DFT results

CsBiS2 [C2/c]; r²SCAN; calculated band gap 2.2 eV [experimental value: CsBiS2 (β, CsSbS2 type, P21/c): band gap 1.43 eV]
rhombohedral Li2YScC2 [R3m]; HSEsol; calculated band gap 1.5 eV
Y2Bi4O8Te [P4/mmm]; HSE; calculated band gap 0.9 eV
cubic Ga4Sb3As [P-43m]; HSE06 with spin-orbit coupling; calculated band gap 0.2 eV [experimental value: GaAs0.25Sb0.75 (alloy, F-43m): band gap 0.68 eV (polycrystal, 300 K, optical)]